First-principles data

At the HSE06+D3 level, Cs2Li4NaSbTe2 (space group R3m) shows a formation energy of -1.00 eV per atom.